crystal  symmetry  case  functional  vacuum work function [eV]
Mg3Pt  No. 194  (10-11)-oriented surface  r2SCAN meta-GGA  3.40
Al3Ba2Ir5Sc8  No. 139  (001)-oriented surface  DFT (PBEsol)  2.20
SSbSc2  No. 62  (210)-oriented surface  r2SCAN meta-GGA  3.55
Mg2Pt4Si  No. 123  (113)-oriented surface  r2SCAN meta-GGA  4.78
Ti3Si  P63/mmc  (0001) surface  r2SCAN meta-GGA  4.34
ZrPt5Al  Cmmm  (010) surface  r2SCAN meta-GGA  4.54
CrB-type BW  -  (150)-oriented surface  r2SCAN meta-GGA  4.73
N2TaZr3  No. 63  (110)-oriented surface  r2SCAN meta-GGA  4.01
HfN4Ta2  No. 63  (130)-oriented surface  r2SCAN meta-GGA  2.90
Zr5AgIn3  P63/mcm  (0001) surface  r2SCAN meta-GGA  3.58
CoGa5Hf  No. 123  (113)-oriented surface, treated as non-magnetic  r2SCAN meta-GGA  4.33
A15 Zr3Sn  Pm-3n  (310) surface  r2SCAN meta-GGA  3.67
LiTa3Os4  I4/mmm  (116) surface  r2SCAN meta-GGA  4.31
Zr2VAl3  Cmcm  (110) surface  r2SCAN meta-GGA  3.91
Fe7Al  I4/mmm  (112) surface  r2SCAN meta-GGA  4.17
Ag3Zr  No. 139  (101)-oriented surface  r2SCAN meta-GGA  4.39